Computed values

RPBE on r2SCAN+rVV10 geometries predicts that one Mo atom on free-standing monolayer 1T-HfSe2 with one Se vacancy in the upper face (remark: the same calculation in r2SCAN+rVV10 missed its lab check) has a binding energy at the most stable site, relative to the free atom (positive = bound) of 3.05 eV, an energy of the transition state for crossing the sheet, with the free atom as zero of -1.36 eV, a most favorable site energy, adatom on the perfect sheet as reference of -0.21 eV and a ΔETS for passing through the sheet (ref. adatom on pristine sheet) of 1.49 eV. HSE06 ΔSCF on r2SCAN+rVV10 geometries gives a surface Al atom (bonded to 3 O, and to Br of the adsorbate; 0.4 Å above the adsorbate-free surface's top heavy atom; one of 3 alike) beside reacted SiBr4 (split into Br3Si (on Al and O) and Br (on Al)) on bare α-Al2O3(0001) (coverage 0.73 per nm²) (remark: its lab check passed, but had no case like this; other products may be lower) an Al 2p3/2 chemical shift referenced to the substrate's own Al 2p3/2 line of 0.58 eV. HISS gives a Se_O center in monoclinic HfO2 (No. 14) (O sublattice position coordinated by 4 Hf atoms, mean separation 2.20 Å, total spin magnetization 0 μB (charge state +4), 1 μB (charge state +3), metastable state of the +3 defect) (remark: it has rearranged away from the named sites; one charge is never the lowest (negative U); an unsure charge correction; the host also self-traps holes; such barriers missed their lab check, and real ones can be far lower) a height of the crossing point above the initial-state minimum in the configuration coordinate diagram, hole capture at q = +3 of 0.11 eV and a Marcus hole-capture barrier, q = +3 of 0.10 eV. rev-vdW-DF2 predicts that the reaction TaH2(Cp)* → TaH(Cp)* + H* on Si-terminated TaSi2(10-12) has a r(Ta···H) of the scissile bond in the transition structure of 2.49 Å, a magnitude of the imaginary frequency at the transition state in the rigid-slab approximation of 292 cm-1, a net charge on the adsorbate at the saddle point (Bader partitioning) of 0.05 e and a zero-point energy correction to the forward activation energy of -0.06 eV. HSE06 on r2SCAN geometries gives a Ga atom (neighbours O at 1.84, 1.85, 1.86 and 1.88 Å; nearest metal Zn at 3.12 Å; 4.6 Å from the defect) at an O vacancy (charge +1; the missing O was bonded to 1 In and 3 Zn; nearest metals Zn at 1.9 Å, Zn at 2.0 Å, In at 2.2 Å, Zn at 2.4 Å and Ga at 3.4 Å) in amorphous InGaZnO4 (remark: a learned potential made the glass; it may ionize in a larger cell; this form is never the stable one in HSE06) a local s spin magnetization inside the PAW sphere of 0.007 electrons, a l = 1 projected spin population in the atom's PAW augmentation sphere of 0.004 electrons and an on-site d spin population (PAW sphere) of 0.000 electrons. r2SCAN predicts that an isolated [100] nanowire with a diameter of 0.81 nm, made of tetragonal As1 Nb1 (No. 109) (Nb5As5 per period, 10 atoms in total) (remark: this method missed its lab check on elements' work functions) has an electron work function of 4.12 eV. harmonic transition-state theory on rev-vdW-DF2 predicts that the reaction O2* → 2 O* on Al-terminated RuAl(100) precovered with 16.7 O per nm² (surface cell area 1.07 nm²) (remark: this method missed its lab check on clean surfaces' barriers; the surface itself rearranges; the layer rearranges into a lower form than its reference; it may split as it lands; the layer has a lower arrangement that the search missed; the barrier may be too high, as the path starts above the reactants' lowest state; counts from the reactant's rearranged layer; the top may be too high, as its layer is in a higher form than the reactant's; no saddle was found on the path) has a log10 kf(200 °C) in s⁻¹ of 10.5, a log10 kf(300 °C) in s⁻¹ of 11.0 and a log10 kf(400 °C) in s⁻¹ of 11.4. DD-r2SCAN gives Be on Si's site in 3C-SiC (F-43m) (in its lowest form at each charge) (remark: not checked against measurements) an algebraically smallest eigenvalue of Pij, the elastic dipole tensor, in the -1 charge state with EF at the valence-band edge (positive if the crystal expands) of -0.3 eV, a middle of the three eigenvalues of the elastic dipole P, charge state q = -1, Fermi level pinned at the VBM, P > 0 for expansion of 0.9 eV and a largest principal value of the elastic dipole tensor in charge state -1 with the Fermi level at the VBM (positive for lattice expansion) of 0.9 eV. transition-state theory on r2SCAN+rVV10 predicts that the reaction [C4H7O2]* + HfCl4 → Cl* + [C4H7O2]HfCl3* at a full inhibitor layer of butanoic acid (bound by nPrCOOH → C4H7O2* + ½ H2; 6.3 per nm²) on clean (0001) facet of Ru (1.57 nm² periodic slab, gas held at 10 Pa) (remark: not checked against measurements; from a constrained structure, not a true saddle; with estimated vibrations) has a log₁₀ of the Arrhenius prefactor for the surface reaction starting from the adsorbed state, in s⁻¹, at 250 °C of 12.0 and a log10 of the surface reaction rate constant relative to the adsorbed state, k in s⁻¹, T = 250 °C of -26.1. LAK + Boltzmann transport with a constant mean free path predicts that hexagonal Au1 Ga1 Zr1 (No. 187) (structure optimized with r2SCAN) (remark: not checked against measurements) has a three-axis-averaged transverse orbital Δρ/ρ(0) at Bℓ = 100 T nm (ℓ the mean free path) of 0.85 %, a three-axis-averaged transverse orbital Δρ/ρ(0) at Bℓ = 1000 T nm (ℓ the mean free path) of 45 %, a longitudinal orbital magnetoresistance Δρ/ρ at Bℓ = 100 T nm, averaged over three axes of 0.31 % and a longitudinal orbital magnetoresistance Δρ/ρ at Bℓ = 1000 T nm, averaged over three axes of 12 %. B2GP-PLYP-D3(BJ)//ωB97X-D3(BJ) gives the reaction GaCl2(OH)(g) + e⁻ → GaCl(OH)⁻(g) + Cl(g) (remark: not checked against measurements) a thermochemical reaction threshold ΔE(0 K) of 1.54 eV. HSE06 predicts that a Ru_i center in γ-InSe (No. 160) (remark: a lower state may be missing; less sure for a partly filled d or f shell; this method missed its lab check) has a (+1/0) thermodynamic transition level above the valence band edge of 0.18 eV and a (+1/0) thermodynamic transition level below the conduction band edge of 0.98 eV. CCSD(T)//ωB97X-D3(BJ) gives the gas-phase ion-pair formation e⁻ + SiH3Et → SiH2Et⁺ + H⁻ + e⁻ (remark: not checked against measurements) a thermochemical reaction threshold ΔE(0 K) of 10.30 eV. rev-vdW-DF2 predicts that the reaction AlH3I* + Cu* → AlH2I* + CuH* on Cu(111) has a r(Al···H) of the scissile bond in the transition structure of 2.07 Å, a TS H···Cu distance (bond formation) of 2.36 Å, a magnitude of the imaginary frequency at the transition state in the rigid-slab approximation of 123 cm-1, a net charge on the adsorbate at the saddle point (Bader partitioning) of 0.02 e and a zero-point energy correction to the forward activation energy of -0.04 eV. r2SCAN + T-matrix and Boltzmann transport gives an Y_Sn center in rutile SnO2 (No. 136) (q = -1, defect density 1×10²⁰ cm⁻³, without phonon-carrier scattering, orientational average) (remark: this method missed its lab check on dopants that give free carriers) a lattice thermal conductivity at 300 K with defect scattering from the mass difference only of 45.7 W/(m K). r2SCAN+rVV10 predicts that a neutral N atom on Si's site in H-covered Si(001)-2×1 (2.36 nm² cell) (remark: includes a rearrangement of the surface) has a mean length of the N atom's bonds to the host (in the top atomic layer) of 1.98 Å, a mean length of the N atom's bonds to the host (in the third atomic layer (between the dimer rows)) of 1.84 Å, a mean length of the N atom's bonds to the host (in the third atomic layer (under a dimer row)) of 1.81 Å, a mean length of the N atom's bonds to the host (in the fourth atomic layer (between the dimer rows)) of 1.84 Å, a mean length of the N atom's bonds to the host (in the fourth atomic layer (under a dimer row)) of 1.83 Å and a mean length of the N atom's bonds to the host (in the sixth atomic layer) of 1.84 Å. r2SCAN predicts that polar orthorhombic (Pca21) Hf0.5Zr0.5O2 with Nb on 12.5% of the cation sites and N on 6.25% of the anion sites (stress-free, one quasi-random Hf14Zr14Nb4O60N4 cell) (remark: not checked against measurements) has an a-axis lattice constant of 5.259 Å, a lattice constant b of 5.030 Å and a c-axis lattice parameter of 5.071 Å. r2SCAN+rVV10 predicts that the reaction Hf(NMe2)4 → C8H23HfN4* + H* (by C-H scission; Hf(NMe2)4 = tetrakis(dimethylamido)hafnium) at a full inhibitor layer of butanethiol (bound by BuSH → C4H9S* + H*; 5.1 per nm²), less one molecule per cell, on bare C54-phase TiSi2(001) (1.57 nm² supercell) (remark: an unconfirmed saddle; the slab has a lower form) has a Bader atomic charge of the Si atom taking part in the reaction, at the transition state of 0.54 e, a Bader atomic charge of the C atom taking part in the reaction, at the transition state of 0.48 e and a Bader atomic charge of the H atom taking part in the reaction, at the transition state of -0.54 e. r2SCAN+rVV10//rev-vdW-DF2 gives the Langmuir–Hinshelwood reaction between Al(CH3CH(CH2)CH3)3* and NiCl2* yielding Al(CH3CH(CH2)CH3)3Cl* and NiCl* on the Al/Ni-terminated NiAl(110) slab (remark: this method puts whole depositions too far uphill) an energy of reaction with all species adsorbed separately of 0.32 eV. rev-vdW-DF2//r2SCAN+rVV10 predicts that the etch step (*Si)SiF3 + F(g) → *Si• + SiF4(g) (F• breaking the last Si-Si back bond; once the site has reacted with 2 HF) on H-terminated Si(111) with one H per top-layer Si atom (1.15 nm² surface cell) (remark: not checked against measurements; its electronic state is in doubt) has an overall reaction energy, separated reactants to separated products of -4.69 eV, a ΔE_rxn (separated reactants → adsorbed products, before desorption) of -4.94 eV and a desorption energy of the volatile product of 0.25 eV. r2SCAN-D4//ωB97X-D3(BJ) predicts that the gas-phase dissociative electron attachment e⁻ + Sn(OtBu) → Sn + OtBu⁻ (remark: not checked against measurements; an atom's spin-orbit lowering may be too small) has a thermochemical reaction threshold ΔE(0 K) of 1.46 eV. LAK on r2SCAN geometries gives hexagonal ZnO (P63mc) in which Si substitutes for 2.08% of the Zn (dopant concentration 8.8×10²⁰ cm⁻³) (periodic charge-neutral doping, pristine r2SCAN lattice constants, SOC not included) (remark: not checked against measurements) a band velocity at the Fermi surface normalized to the undoped band's (corrected for the dopant array's band folding) of 0.99, a Bloch spectral weight of the unfolded band at the Fermi level EF of 97 %, a Si character of the band at the Fermi surface of 0.5 % and a contribution of the replaced host atom to the band at the Fermi surface before doping of 0.9 %. RPBE//rev-vdW-DF2 gives the reaction Ir(C2H4)(acac)* → Ir(C2H4)* + acac* on Ir(111) (acac: acetylacetonate) (remark: no saddle, and the path may rise further) a top of the proposed energy profile, referenced to the adsorbed reactant of 0.09 eV. HISS predicts that a C_i center in β-Ga2O3 (No. 12) (total magnetic moment 1 μB for q = -1 and 0 μB for q = -2) (remark: the host also self-traps holes; such barriers missed their lab check, and real ones can be far lower) has a Marcus hole-capture barrier, q = -2 of 1.69 eV.